Calculated properties

Ag diffusion along the coincidence interface of Cu(111) with C-terminated 3C-SiC(-1-1-1) (13:9 lattice match, 13.9° rotation, strains of -1.4% and -1.4% in SiC) was studied in RPBE (remark: the same calculation in r2SCAN missed its lab check; an idealized interface), where its energy change on segregation from the lowest-energy site in bulk Cu (negative if energetically favourable) equals -0.09 eV.

the Mg impurity in a Σ7 [1̄11](321) symmetric tilt boundary of FCC Cu (GB solute coverage = 1.05 atoms nm⁻²) was studied in RPBE (remark: the same calculation in r2SCAN missed its lab check), where its energy change on moving the solute from its most stable bulk Cu site to the most stable segregation site (negative if bound) equals -0.57 eV.

Within r2SCAN, C diffusion along the coincidence interface of Cu(001) with TiN(001) (13:9 lattice match, 33.7° rotation, strains of 1.5% and 1.5% in TiN) (remark: this method missed its lab check; an idealized interface) is found to have an energy change on segregation from the lowest-energy site in bulk Cu (negative if energetically favourable) of -1.44 eV.

Within PBEsol, Ru diffusion along the coincidence interface of Cu(111) with β-Si3N4(0001) (matched at 9:1 surface cells, rotated by 0°, Si3N4 strained by -0.3% and -0.3%) (remark: the same calculation in r2SCAN missed its lab check; an idealized interface) is found to have an energy change on segregation from the lowest-energy site in bulk Cu (negative if energetically favourable) of -0.42 eV.

Within r2SCAN, interphase-boundary diffusion of S along coincidence-matched Cu(111)/O-terminated α-quartz SiO₂(0001) (4:1 lattice match, 0° rotation, strains of 2.8% and 2.8% in SiO₂) (remark: this method missed its lab check; an idealized interface) is found to have an energy change on segregation from the lowest-energy site in bulk Cu (negative if energetically favourable) of -1.21 eV.

interphase-boundary diffusion of Au along coincidence-matched Cu(111)/N-terminated WC-prototype TaN(0001) (4:3 lattice match, 30° rotation, strains of -0.6% and -0.6% in TaN) was studied in r2SCAN (remark: this method missed its lab check; an idealized interface), where its energy change on segregation from the lowest-energy site in bulk Cu (negative if energetically favourable) equals -0.02 eV.